crystal & symmetry & system & functional & result \\
\hline
MgAl2SnN4 & I-42m & - & r²SCAN & formation enthalpy -1.01 eV per atom \\
SrGa2As2 & P2/m & - & r2SCAN, of the electrons alone, at long wavelengths & linear birefringence 0.134; refractive index 3.403 \\
monoclinic Ge1 O5 Sr1 Zr1 & C2/c & (100) face & r²SCAN & IP 6.39 eV \\
orthorhombic Au4 Sn4 Sr3 & Immm & - & r2SCAN, with independent particles & imaginary part of the film's refractive index at 365 nm 2.10; Re(ñ) of the film at 365 nm 2.06 \\
trigonal As2 Hg1 O6 & P$\bar{3}$1m & - & HSE06 & calculated direct band gap 3.44 eV \\
Sc2ZnN & Cmcm & - & G0W0@r2SCAN & τ$_{e}$ at 2 eV (G₀W₀) 3.7 fs; electron IMFP at 2 eV (G0W0) 1.0 nm; electron IMFP at 5 eV (G0W0) 0.2 nm; G0W0 hole lifetime at 2 eV 2.4 fs; G0W0 hole inelastic mean free path at 2 eV 1.2 nm \\
Fe5Zn4 & I4/mmm & - & r²SCAN & total magnetic moment per atom 1.45 μB per atom \\
InNbS2 & P-6m2 & - & PBEsol & ρ(300 K) for 8 nm × 8 nm wire 70.8 μΩ cm \\
X2-scandium monosilicate & - & - & r²SCAN & atomic volume 11.7 Å³ per atom \\
InGa3O6 & Cm & - & r2SCANh & ion-clamped dielectric constant 3.67; min. optical phonon freq. (Γ point) 91 1/cm; maximum zone-center phonon frequency with LO-TO splitting 796 1/cm \\
tetragonal diplatinum silicide & - & - & r²SCAN & middle principal plasma frequency normalised by the highest 0.66; total solar absorptance of a smooth, flat surface 33 %; luminous transmittance in daylight (200 nm film) 0.00 %; −Re(ε)/Im(ε) at a wavelength of 555 nm 0.36; reflectance at 555 nm 61 %; reflectivity difference ΔR between polarisations at λ = 555 nm 16 points \\
cubic KOsO$_{3}$ & - & - & r²SCAN & total magnetic moment per atom 0.00 μB per atom \\